## SrHfC3N6 (#146), Sc substituting for Sr, substitution level 1/4
PBE results
total magnetization of the cell: 1 μ_B
largest atomic spin magnetic moment: 0.239 μ_B

## Ba2CoMnO5 (#123)
WC results
total magnetic moment per atom: 0.7 μB per atom

## KAlMo2O8 (potassium aluminum molybdate) (#164), (10-10) face, slab thickness = 9.7 Å
PBE results
calculated energy band gap: 0.6 eV

## wurtzite gallium arsenide
LDA results
remark: doubtful: the gap is so narrow that the bands may be crossed or inverted
calculated smallest direct gap: 0.030 eV
experiment: GaAs (F-43m): band gap 1.42 eV (300 K)

## Cd2PCl (#160), (11-20) face, slab thickness = 10.8 Å
r2SCAN results
average distance from each atom to its closest neighbor: 2.473 angstrom
film thickness (nucleus to nucleus): 9.358 angstrom
shortest interatomic distance d_min: 2.384 angstrom

## YAlN2 (R-3m), Hg substituting for Y, 1 in 7
SCAN results
total magnetization of the cell: 1 μ_B
largest atomic spin magnetic moment: 0.111 μ_B

## In3GaPSb3 (#25)
LDA results
formation energy per atom: -0.1 eV atom⁻¹

## IrCo2Ni (#47), (110) face, slab thickness = 8.4 Å
revPBE results
remark: not the ground state
WF: 5.0 eV

## IrSi (iridium monosilicide) (#198), (001) face, slab thickness = 9.5 Å
PBE results
remark: doubtful: it includes the strain energy of another functional's geometry
E_surf: 1.3 J m⁻²

## SnGe2Si5 (#8)
PBEsol results
remark: doubtful: the gap is so narrow that the bands may be inverted
electron effective mass: 0.27 m_0

## FeSe (iron selenide) (#129)
rev-vdW-DF2 results
remark: doubtful
calculated energy band gap: 0.0 eV

## Sc3AlIn2N6 (#12)
LDA results
volume per atom: 11 Å3/atom

## Hf2ZrS4Te2 (C2/m), sheet, 2 layers
HSE06@PBE results
calculated energy band gap: 1.3 eV

## LaPd2Ge2 (#139)
PBE results
density of states within about 0.2 eV of the Fermi energy: 0.566 states/eV per atom

## wurtzite CdO (P63mc), (11-20) surface, 7.3 Å film
HSEsol results
calculated smallest direct gap: 1.906 eV
experiment: CdO (Fm-3m): smallest direct gap 2.29 eV (polycrystal, optical, degenerate n-type, annealed at 1000 C, Burstein-shifted, photocurrent spectroscopy)

## EuSnN2 (#156)
PET-OMat-S (machine-learned potential) results
incompressibility: 83 GPa